Calculated properties

## trigonal Pb₃Hf₂SnO₉ [P3m1], N substitutional on O (N(O)) (site 2 of 3), 1/18 substitution
DD-r2SCANH results
calculated E_gap (HOMO-LUMO): 1.604 eV
net spin magnetisation per cell: 1 Bohr magnetons
maximum spin magnetic moment on a single atom: 0.717 Bohr magnetons

## tetragonal Nb₂VAu [P4/mmm]
MACE-MPA-0 (machine-learned potential) results
elastic constant C44: 37.19 GPa
Poisson's ratio (Voigt–Reuss–Hill average): 0.383